Computed values

- Al2As4Ba2Mg in C2/m, monoclinic, neutral interstitial O (O_i), 36 atoms/cell: PBEsol computed largest energy gap near the Fermi level 0.435 eV, computed energy gap between occupied and unoccupied states 0.435 eV